Calculations on intermetallic V3Pd6Cu2Ag in No. 65 with PET-MAD-S 1.6 (machine-learned potential) yield a volume of 14 Å³/atom. Calculations on a neutral Ti(Au) center in titanium gold indium nitride (Ti4AuInN2) in No. 187 (32-atom cell) with vdW-DF3-opt1 yield a density of states within about 0.4 eV of the Fermi level of 0.664 states/eV per atom. Calculations on a Nb(Ti) center (site 1 of 2) in barium strontium titanium oxide (BaSr2Ti3O9) in No. 164 (1 in 6) with r2SCAN yield a computed widest gap near the Fermi level of 2.431 eV and a computed gap between filled and empty levels of 0.000 eV. Calculations on a (010) slab of barium calcium oxide (BaCaO2) in No. 62 (9.2 Å film) with HSEsol yield a computed band gap of 2.1 eV.